crystal; case; functional; remark; N 1s BE (vs. E_vac of the adsorbate-free surface, one-point calibration to experiment) [eV]
hydroxylated m-HfO₂(001) at a bridging OH coverage of 7.6 nm⁻²; "N atom (in C12H29N3Ta; bonded to 2 C and Ta) of the adsorbed product of the step O-H* + Ta(NtBu)(NEt2)3 → O-Ta(NtBu)(NEt2)2* + HNEt2, coverage 0.95 per nm²"; PBEsol ΔSCF on r²SCAN+rVV10 geometries; "its lab check passed, but had no case like this; the product may have lower forms"; 402.73